First-principles data

* clean 2×1-reconstructed Si(001) surface, band of the Ge-B stretch of BH2 bonded to two Ge (mixed with the skeletal bend at GeH bonded to B, Ge and two Si; the higher in wavenumber of 2 such; one mode per cell) at the reacting site after the step BH3(g) → BH2* + H* (at the two atoms of one dimer (bare Ge and bare Ge)), 2.4 nm² cell: GGA-PBEsol (remark: the product may have lower forms) mean length of the stretching bonds 1.978 Å
* α-cristobalite SiO2(101) with 4.9 NH2 per nm², band of the antisymmetric N-H stretch of weakly hydrogen-bonded NH2 bonded to Si (3 modes per cell) at the reacting site before the step N-H* + Hf(NEtMe)4 → N-Hf(NEtMe)3* + HNEtMe, 1.6 nm² cell: rev-vdW-DF2 (remark: one of several forms of this termination) mean length of the stretching bonds 1.020 Å